First-principles data

Formula & System & Functional & Remark & Core-level Zr 3d5/2 binding energy (from the vacuum level of the adsorbate-free surface, calibrated to one measured line) [eV] \\
\hline
hydroxylated monoclinic ZrO₂(1̄11) surface (4.5 bridging OH/nm²) & surface Zr atom (bonded to 8 O; 1.9 Å below the adsorbate-free surface's top heavy atom) beside intact adsorbed CF3COOH, surface concentration Γ = 0.75 nm⁻² & HSE06 ΔSCF on r²SCAN+rVV10 geometries & its lab check passed, but had no case like this; its calibration, in a metal, may not carry over; at best metastable, as a reacted form is lower; a bond of the surface opens; less sure for a transition metal in a compound & 186.32 \\